C in Fd-3m, Ir on C's site, charge -1 by DFT-r2SCAN → Ir self-force constant along the softest principal axis 54.5 eV/Å², Ir self-force constant in the principal direction of intermediate stiffness 54.5 eV/Å², on-site force constant of Ir along the stiffest direction 63.4 eV/Å²
diamond-cubic Ge in Fd-3m, #227, iridium on a lattice site, charge state -1 by DFT-PBEsol (remark: rough, as its electronic state depends on the k-points; the host's gap nearly or wholly closes in this functional; the force constants are rough; sensitive to a small gap between the defect's levels) → Ir self-force constant along the softest principal axis 16.3 eV/Å², Ir self-force constant in the principal direction of intermediate stiffness 16.3 eV/Å², on-site force constant of Ir along the stiffest direction 21.1 eV/Å²